Formula & Case & Method & Remark & Result \\
\hline
unsupported (001) nanosheet comprising 6 cationic layers of orthorhombic Pca21-HfO$_{2}$ & polar axis c, 1×2 cell, with 2 × (OH⁻ added on the positive face and H⁺ added on the negative face), doped with 1 Ta for Hf and 1 N for O per 52 Å² cell, dopants in the outermost cation layer at the polarization's positive face & r2SCAN+rVV10 & not checked against measurements; includes a lasting rearrangement of the host; sensitive to the arrangement of H & doping-induced shift of the vacuum level at the positive polar face relative to that at the negative polar face -0.56 eV \\
Al$_{2}$SiO$_{5}$ glass & one H2 molecule, passing through a ring of 3 Al, 3 Si and 6 O at one periodic cell's bottleneck, centred 1.74 Å from the nearest atom of the undisturbed structure, closest contact 2.06 Å between H of the gas and O of the glass & rev-vdW-DF2 on r2SCAN+rVV10 geometries & not checked against measurements; a learned potential made the glass & permeation activation energy E$_{P}$ (maximum along the most favorable pathway through the glass, measured from the free gas) 0.89 eV; diffusion barrier (highest point on the lowest-barrier path through the glass, relative to the lowest-energy site) 0.91 eV \\
bare TiN(100) & reaction [C4H9S]* + MoF6 → F* + [C4H9S]MoF5* at a full inhibitor layer of butanethiol (bound by BuSH → C4H9S* + ½ H2; 5.6 per nm²), 1.78 nm² cell, gas at 10 Pa & transition-state theory on rev-vdW-DF2//r2SCAN+rVV10 & not checked against measurements; from a constrained structure, not a true saddle; its electronic state is in doubt; the adsorbed precursor is ionized, so this holds only at about one per cell; the reference layer relaxed to a lower form; the top may be a constrained point on the way into the layer; with estimated vibrations & Arrhenius activation energy of the reaction from the adsorbed state at 400 °C 2.03 eV; log10(k/s⁻¹) from the adsorbed state at 400 °C -3.0 \\
a-Al$_{2}$O$_{3}$ with an OH site density of 7.2 sites/nm² & reaction PH3 → PH2* + H*, supercell area of 1.11 nm² & r2SCAN+rVV10 & this method missed its lab check on barriers; one patch of a glass that a learned potential made; the slab has a lower form & E$_{TS}$ relative to the separated reactants 1.89 eV \\
the gas-phase reaction Zr(OtBu)4 + H2S → Zr(OtBu)3(SH) + tBuOH & - & PBE0-D3(BJ) & not checked against measurements; the saddle lies below the separated products; the barrier from the reactants' complex may be much higher & one-step enthalpic barrier at 298 K, measured from the isolated reactants -4.2 kJ/mol; entropy change from separated reactants to the transition state of one step (298 K, 1 bar) -197 J/(mol K) \\
(0001) surface of β-Si$_{3}$N$_{4}$ with NH$_{2}$ and NH coverages of 6.0 and 6.0 nm⁻² & C atom (bonded to 3 H and Zn; one of 2 alike) of intact adsorbed ZnMe2, adsorbate coverage of 0.67 per nm² & HSE06 ΔSCF on r2SCAN+rVV10 geometries & its lab check passed, but had no case like this & C 1s BE (vs. E$_{vac}$ of the adsorbate-free surface, one-point calibration to experiment) 287.18 eV \\
GaN with the flat-layer hexagonal structure, held unbuckled & ε$_{xx}$ = ε$_{yy}$ = +1% referred to the wurtzite phase's (0001) plane & r2SCAN+rVV10 & - & average Bader charge per Ga atom 1.71 e; average Bader charge per N atom -1.71 e \\
gaseous Te(SiH3)⁺ & triplet, cation of: (silyl)tellurium & ωB97X-D3(BJ) & - & vibrational zero-point energy 0.676 eV; lowest normal-mode frequency (harmonic) 298 cm⁻¹; maximum harmonic wavenumber ν̃_max 2327 cm⁻¹ \\